At the GGA-PBE level, Ba$_2$ZrSnO$_6$ in P4/mmm shows a lowest q = 0 optical phonon frequency ν$_{opt}$ (minus sign if imaginary) of 83.09 cm-1.
At the GFN1-xTB (tight binding) level, TiMo$_3$S$_8$ in P$\bar{6}$m2 (remark: doubtful: it relaxed to a cell whose proportions differ from the given one's by over 8%) shows a lowest q = 0 optical phonon frequency ν$_{opt}$ (minus sign if imaginary) of 13.20 cm-1.
At the CHGNet 0.3.0 (machine-learned potential) level, LaYV2O6 in P4/mmm (remark: not the ground state) shows a lowest q = 0 optical phonon frequency ν$_{opt}$ (minus sign if imaginary) of -208.4 cm-1.
At the AM05 level, Al2NP in P3m1 (+2% biaxial strain in the (0001) plane) shows a lowest q = 0 optical phonon frequency ν$_{opt}$ (minus sign if imaginary) of 146.7 cm-1.